Computed values

* fluorite-type strontium chloride in Fm-3m, No. 225, substitutional Br impurity at the Cl site, substituted fraction x = 1/16: r2SCAN+D3(BJ) (remark: doubtful: it includes the strain energy of another functional's geometry) energy of substitution 0.53 eV
* (11-20)-oriented AlBAsSb surface in R3m, No. 160, 7.8 Å thin film: r2SCAN ionization energy 4.87 eV